At the r2SCAN+rVV10 with independent particles and r2SCAN+rVV10's gap, where absorption reaches 1 per μm level, K2LiAs (Cmcm) (remark: by direct transitions alone, 0.28 eV above the indirect gap) shows an absorption onset (α = 1 μm⁻¹) of 1.44 eV.